orthorhombic Ba$_{2}$Bi$_{2}$Sn (Immm), (001)-oriented surface, 15.3 Å slab by HISS (remark: doubtful: it includes the strain energy of another functional's geometry) -> γ$_{surf}$ 0.69 J/m²
tetragonal CdNa$_{2}$Se$_{4}$Si (I$\bar{4}$2m), (100)-oriented surface, 11.2 Å slab by vdW-DF3-opt2 (remark: doubtful: it includes the strain energy of another functional's geometry) -> γ$_{surf}$ 0.33 J/m²
Mn$_{2}$ZnC (manganese zinc carbide) (R$\bar{3}$m), (11$\bar{2}$0) surface, 5.6 Å thick by r²SCAN (remark: doubtful) -> γ$_{surf}$ 2.03 J/m²
WRh (Pmma), (100) surface, 8.8 Å film by rev-vdW-DF2 (remark: doubtful: it includes the strain energy of another functional's geometry) -> γ$_{surf}$ 2.85 J/m²